Calculated properties

Ge dangling bond (Ge_3≡Ge•) with added Cl near the GeO2/Ge(001) interface, 1.4 Å into the Ge from interface 2 / HISS (remark: one site in one model; shallow levels aren't counted; a lower structure may be missing) / charge state stable for all Fermi levels in the Ge band gap 0.00 e
H_i close to the Ge(001)–HfO2 boundary, 2.3 Å into the Ge from interface 2, the lower (001) face of Ge against HfO2, bonded to 2 Ge at charge +1, bonded to 1 Ge at charge -1 / DFT-r2SCAN (remark: one site in one model; shallow levels aren't counted; its depth differs with its charge) / charge state stable for all Fermi levels in the Ge band gap -1 e
SiO2/Ge(001) interface with a nearby oxygen vacancy, 5.3 Å into the amorphous SiO2 from interface 2, at a site bonded to 2 Si / TASK (remark: one site in one model; shallow levels aren't counted) / charge state stable for all Fermi levels in the Ge band gap 0.00 e